{"compound": "Si(111) capped by a monolayer of H, one on each topmost Si", "system": "etch step (*Si)2SiF2 + HF(g) → (*Si)SiF3 + *SiH (HF breaking the Si-Si back bond; once the site has reacted with 1 HF), 1.15 nm² surface cell", "method": "HSE06-D3(BJ)//r2SCAN+rVV10", "remark": "not checked against measurements", "adsorption energy of the reactant in the initial state, negative when bound [eV]": -0.25, "reaction energy ΔE_r from the isolated reactants to the product [eV]": -1.03}
{"compound": "hydroxylated (101) surface of α-cristobalite SiO2 with 4.9 single silanol groups nm⁻²", "system": "etch step (*O)2SiF2 + HCl(g) → (*O)SiClF2 + *OH (HCl breaking the Si-O back bond; once the site has reacted with 1 HF), 1.63 nm² surface cell", "method": "ωB97M-V//r2SCAN+rVV10 with a CCSD(T) cluster correction", "remark": "not checked against measurements", "adsorption energy of the reactant in the initial state, negative when bound [eV]": -0.44, "reaction energy ΔE_r from the isolated reactants to the product [eV]": 0.31}